Simulation summary

1. K2GaCl4F in P4/mmm, no. 123: r²SCAN+rVV10 shifted to the HSE06 gap refractive index at long wavelengths 1.63, electronic permittivity 2.65, refractive index at 589 nm 1.65, birefringence at long wavelengths 0.074, birefringence at 589 nm 0.081, Abbe number 49
2. Ca2ZrVO6 in P21/c, no. 14: r²SCAN+U shifted to the HSE06 gap refractive index at long wavelengths 2.15, electronic permittivity 4.61, refractive index at 589 nm 2.25, birefringence at long wavelengths 0.060, birefringence at 589 nm 0.071, onset of direct absorption at 1 per μm 2.74 eV